| Compound | Space group | Theory | ΔHf [eV atom⁻¹] |
|---|---|---|---|
| AgCl6RbSn | P-31c | r2SCAN+rVV10 | -1.36 |
| BiBr6CuK | C2 | r2SCAN+U+rVV10 | -0.92 |
| ordered Rb0.5Li1.5S | C2/m | DFT-r2SCAN | -1.41 |
| AmFr8O6 | R-3 | r2SCAN+rVV10 | -1.54 |
| Hg2InSe | C2/m | r2SCAN+rVV10 | -0.26 |
| Cu4Ga2LaY2 | C2/m | DFT-r2SCAN | -0.40 |
| La4ZnAl3 | P4/mmm | DFT-r2SCAN | -0.36 |
| RuSi2Ti6 | P-62m | DFT-r2SCAN | -0.56 |
| Bi2CuSr | I4/mmm | r2SCAN+rVV10 | -0.45 |
| CH8AsN3O4 | P21/c | r2SCAN+rVV10 | -0.74 |
| AgGeSc | Pnma | DFT-r2SCAN | -0.59 |
| Pd3Rb2S6U | Fmmm | DFT-r2SCAN | -1.14 |